Simulation summary

the aqueous oxidation of the Si-Si bond of SiH-Si at a corner of a ten-atom cage cut from silicon and capped with H, as on a (111) face (a cluster model of silicon) by peracetic acid with HF (3 explicit H2O added, c(etchant) = 1 mol/L, etchant parts already associated, alternative path other than the lowest, one-step oxidation) was studied in ωB97M-V/SMD//B3LYP-D4 (remark: this method missed its lab check), where its activation free energy at 25 °C (largest rise from the reactants or any earlier minimum) equals 123.7 kJ mol⁻¹.